Calculated properties

[r²SCANh] ClN₄₇W₂₄ in P1: computed band gap with SOC = 1.04 eV, density = 5.86 g cm⁻³, energy relative to the most stable decomposition products = 217 meV atom⁻¹
[HSEsol] Al₃₁SbSn₁₆Te₁₆ in P2: computed band gap with SOC = 1.01 eV, density = 4.28 g cm⁻³, energy relative to the most stable decomposition products = 98 meV atom⁻¹
[r²SCANh] Ag₁₂GaIr₁₁S₂₄ in P3̄m1: computed band gap with SOC = 1.88 eV, density = 7.50 g cm⁻³, energy relative to the most stable decomposition products = 4 meV atom⁻¹
[HSEsol] In₁₈S₃₆Sb₅Tl in Pm: computed band gap with SOC = 1.93 eV, density = 4.64 g cm⁻³, energy relative to the most stable decomposition products = 68 meV atom⁻¹
[r²SCANh] Al₈Cd₇Cu₈PdS₂₄ in Cm: computed band gap with SOC = 0.30 eV, density = 4.06 g cm⁻³, energy relative to the most stable decomposition products = 57 meV atom⁻¹
[hybrid DFT (HSE06)] AuNa₂₃O₃₆Si₁₂ in P1: computed band gap with SOC = 4.70 eV, energy relative to the most stable decomposition products = 15 meV atom⁻¹
[hybrid DFT (HSE06)] FGe₃IrO₃₁Sn₁₂ in Fmm2: computed band gap with SOC = 0.80 eV, density = 7.08 g cm⁻³, energy relative to the most stable decomposition products = 56 meV atom⁻¹
[hybrid DFT (HSE06)] Ga₄O₂₄Sc₁₁Sn in P1: computed band gap with SOC = 2.45 eV, density = 4.61 g cm⁻³, energy relative to the most stable decomposition products = 48 meV atom⁻¹
[hybrid DFT (HSE06)] Cu₇GaK₄₀O₁₆Se₈ in Imm2: computed band gap with SOC = 1.94 eV, density = 2.48 g cm⁻³, energy relative to the most stable decomposition products = 18 meV atom⁻¹
[r²SCANh] IrNbO₃₂Sr₁₆Ti₆ in P1̄: computed band gap with SOC = 1.69 eV, density = 5.41 g cm⁻³, energy relative to the most stable decomposition products = -4 meV atom⁻¹
[r²SCANh] Ga₂Mg₅Se₂₈Zn₂₁ in Cm: computed band gap with SOC = 1.65 eV, density = 4.86 g cm⁻³, energy relative to the most stable decomposition products = 49 meV atom⁻¹
[HSEsol] Ag₃₁CuS₁₆ in Amm2: computed band gap with SOC = 1.93 eV, density = 6.69 g cm⁻³
[r²SCANh] IrNbO₄₀Sn₁₄Ti₄ in P1̄: computed band gap with SOC = 1.64 eV, density = 6.64 g cm⁻³, energy relative to the most stable decomposition products = 31 meV atom⁻¹
[HSEsol] Mg₃₁S₈SnTe₂₄ in Cm: computed band gap with SOC = 1.87 eV, density = 3.59 g cm⁻³, energy relative to the most stable decomposition products = 62 meV atom⁻¹
[hybrid DFT (HSE06)] Cd₁₅PdTe₁₅ in Pc: computed band gap with SOC = 0.89 eV
[hybrid DFT (HSE06)] K15Al17Se32 in P1: computed band gap with SOC = 3.13 eV
[hybrid DFT (HSE06)] Ca₅Cd₂O₈Sr in Cmmm: computed band gap with SOC = 3.31 eV
[hybrid DFT (HSE06)] Li18CaMg2Hf6Zr6N24 in C2/m: computed band gap with SOC = 2.48 eV
[hybrid DFT (HSE06)] Ca9Sb2(BO3)3As in P63/mcm: computed band gap with SOC = 2.89 eV
[hybrid DFT (HSE06)] AgMg₆S₈Sc in Fm3̄m: computed band gap with SOC = 3.08 eV
[hybrid DFT (HSE06)] Ge₁₆O₄₇TeTi₈ in P1: computed band gap with SOC = 2.64 eV, density = 4.27 g cm⁻³, energy relative to the most stable decomposition products = 55 meV atom⁻¹
[hybrid DFT (HSE06)] Ga12SbP11 in Cm: computed band gap with SOC = 1.27 eV
[r²SCANh] NO₃₉Pb₈TcTi₁₅ in Cm: computed band gap with SOC = 2.16 eV, density = 5.91 g cm⁻³, energy relative to the most stable decomposition products = 52 meV atom⁻¹
[HSEsol] Ag₁₆Mg₈RuSe₃₂Si₇ in P4̄2m: computed band gap with SOC = 1.20 eV, density = 5.02 g cm⁻³, energy relative to the most stable decomposition products = 76 meV atom⁻¹
[r²SCANh] Bi₄O₂₈PdSn₇Y₄ in P1: computed band gap with SOC = 2.76 eV, density = 7.44 g cm⁻³, energy relative to the most stable decomposition products = 14 meV atom⁻¹
[hybrid DFT (HSE06)] LaBi11AuTa3O28 in P1: computed band gap with SOC = 1.84 eV, density = 9.16 g cm⁻³, energy relative to the most stable decomposition products = 53 meV atom⁻¹
[r²SCANh] O₃₂Sn₇Sr₁₆W in P2/m: computed band gap with SOC = 1.21 eV, density = 5.90 g cm⁻³, energy relative to the most stable decomposition products = 39 meV atom⁻¹
[hybrid DFT (HSE06)] CrNi₃O₁₂Se₂ in P1̄: computed band gap with SOC = 3.41 eV
[hybrid DFT (HSE06)] Ga₁₅O₂₄Sc in R3: computed band gap with SOC = 4.76 eV, density = 6.27 g cm⁻³, energy relative to the most stable decomposition products = 38 meV atom⁻¹
[r²SCANh] PbLa3Mo6O24 in P1: computed band gap with SOC = 2.13 eV, density = 5.18 g cm⁻³, energy relative to the most stable decomposition products = 32 meV atom⁻¹
[r²SCANh] Mg₁₁O₄₈RuW₁₂ in P2: computed band gap with SOC = 1.76 eV
[r²SCANh] Ge₇N₃₂RuSr₃₂ in C2: computed band gap with SOC = 0.66 eV